{"compound": "Ni2Al3", "space_group": "P-3m1", "system": "random distribution of N on the Ni sublattice, 6.0 defects per 100 lattice sites, i.e. 15% of the Ni sublattice", "method": "PBEsol", "remark": "many defects may have changed form on relaxing", "root mean square deviation (RMSD) of atomic positions from the lattice sites [Å]": 0.33, "largest principal strain against the equal-volume perfect lattice in any cell, good to 2 points [%]": 2.5}
{"compound": "TiSi2 (titanium disilicide)", "space_group": "Fddd", "system": "random distribution of Ru on the Ti sublattice, 6.2 defects per 100 lattice sites, i.e. 19% of the Ti sublattice", "method": "PBEsol", "root mean square deviation (RMSD) of atomic positions from the lattice sites [Å]": 0.04, "largest principal strain against the equal-volume perfect lattice in any cell, good to 2 points [%]": 1.0}